Computed values

RPBE + defect scattering theory run on Al2Ca (Fd-3m), native Ca interstitial (Ca_{i}), displacing one Al atom from its lattice site (remark: not checked against measurements; less reliable, as a host atom has left its site) finished: residual resistivity per atomic percent in the dilute limit = 23.6 μΩ cm per at.%
r²SCAN+rVV10 run on a shorted capacitor of polar (Pca21) ZrO2 (001) between N-ended MoN(0001) electrodes, 8 cation planes thick, NiAs-type MoN strained to fit the film, abrupt single-domain model, polarization counted from cubic fluorite, at the interface that the polarization points toward (remark: not checked against measurements; the electrode is strained by up to 7.6%; an electrode reconstructed; the film reconstructed here) finished: areal number density of film O to electrode N contacts = 3.8 per nm², minimum d(O–N) across the interface (film O, electrode N) = 1.42 Å, average O(film)–N(electrode) bond length = 1.42 Å, areal number density of film Zr to electrode N contacts = 22.5 per nm², minimum d(Zr–N) across the interface (film Zr, electrode N) = 2.16 Å, average Zr(film)–N(electrode) bond length = 2.44 Å